Computed values

single interstitial Cu atom in a-TeO$_2$, charge +1 e, most stable site in each amorphous cell, cell-averaged by r²SCAN (remark: a learned potential made the glass) => Bader charge of Cu 0.75 e, net spin moment 0 μB
one Cu atom on free-standing graphene with a six-atom hole (one ring), where it lands by r2SCAN+rVV10 => Bader charge of Cu 0.67 e, Hirshfeld moment of Cu 0.03 μB, net spin moment 0.96 μB, shortest Cu-C distance 1.86 Å
hexagonal MoP (P-6m2), Cu atom occupying a Mo lattice site by r²SCAN => Bader charge of Cu 0.42 e, magnetic moment of Cu 0.0 μB, relaxation volume 0.6 Å³, shortest Cu-P distance 2.46 Å, shortest Cu-Mo distance 3.16 Å
single interstitial Cu atom in a-TiSi, seeded in the largest open-volume sites and relaxed, site-averaged by r²SCAN (remark: a learned potential made the glass) => Bader charge of Cu (at rest) -0.71 e, Bader volume of Cu (at rest) 14.1 Å³, magnetic moment of Cu (at rest) 0.0 μB, distance from Cu to its nearest atom (at rest) 2.25 Å
single interstitial Cu atom in a-CaMgSi$_2$O$_6$, charge +1 e, most stable site in each amorphous cell, cell-averaged by r²SCAN (remark: a learned potential made the glass) => Bader charge of Cu 0.62 e, net spin moment 0 μB
interstitial Cu atom in phosphosilicate glass with P/Si ratio 1/8, q = 0, mean over supercells by r²SCAN (remark: the glass is a bond-switching model) => Bader charge of Cu (at the transition state of migration) 0.41 e, net spin moment (at the transition state of migration) 1 μB, distance from Cu to its nearest atom (at the transition state of migration) 2.32 Å, strain energy of the glass (at the transition state of migration) 1.51 eV
uncovered (111) face of copper, surface Cu atom (bonded to H and 9 Cu, and to Si of the adsorbate; 0.1 Å above the adsorbate-free surface's top heavy atom) beside the adsorbed product of the step SiH2Cl2 → SiH2Cl* + Cl*, surface coverage 1.14 nm⁻² by r2SCAN on r2SCAN+rVV10 geometries (remark: the product may have lower forms) => Bader charge of Cu (ground state) 0.04 e, Bader charge of Cu (with the core hole, counting its charge) 0.56 e
an extra Cu atom in organosilicate glass (SiCOH) with one methyl group to each Si, charge +2, mean over cells' lowest sites by r²SCAN (remark: the glass is a bond-switching model) => Bader charge of Cu 1.24 e, net spin moment 1 μB